Computed values

At the HSE06+D3 level, C6H6N4O2 (space group #2) (at p = 4 GPa) shows a d_max from N to its first coordination shell of 1.330 Å and a volumetric strain of -13.48 %.
According to HSE06+D3, C2H12Ga2N2 (space group #14) (at p = 0.5 GPa) has a d_max from N to its first coordination shell of 1.019 Å and a volumetric strain of -4.572 %.
According to HSE06+D3, C4H5N3O2 (space group #1) (uniaxial strain ∥ [100]: +3%) has a d_max from N to its first coordination shell of 1.450 Å.
According to r2SCAN, Ga2Al2N3P (space group #8) (uniaxial strain ∥ [001]: +1%) has a d_max from N to its first coordination shell of 2.158 Å and an average strain perpendicular to the loading direction of -0.211 %.
According to PBEsol, Hf3Zr2CrN6 (space group P2/m) (+1% uniaxial strain along [100]) has a d_max from N to its first coordination shell of 2.321 Å and an average strain perpendicular to the loading direction of -0.221 %.
At the r2SCAN level, orthorhombic tantalum(V) nitride (uniaxial strain ∥ [001]: -3%) shows a d_max from N to its first coordination shell of 2.267 Å and an average strain perpendicular to the loading direction of 0.746 %.
At the HSE06+D3 level, beta-acetonitrile (C2H3N) (at p = 4 GPa) shows a d_max from N to its first coordination shell of 1.153 Å and a volumetric strain of -19.34 %.
According to r2SCAN+D3(BJ), C4H5N2O3P (space group #14) (at p = 1 GPa) has a d_max from N to its first coordination shell of 1.342 Å and a volumetric strain of -7.823 %.
According to r2SCAN+D3(BJ), C2N2O6S2 (space group #15) (at p = 6 GPa) has a d_max from N to its first coordination shell of 1.276 Å and a volumetric strain of -17.87 %.
At the HSE06+D3 level, C5H13Cl3N2Zn (space group #4) (at p = 2 GPa) shows a d_max from N to its first coordination shell of 1.034 Å and a volumetric strain of -9.877 %.
According to r2SCAN+D3(BJ), C4H5N3O5 (space group #2) has a d_max from N to its first coordination shell of 1.353 Å.
At the r2SCAN level, HfZr2N (space group #36) shows a d_max from N to its first coordination shell of 2.314 Å.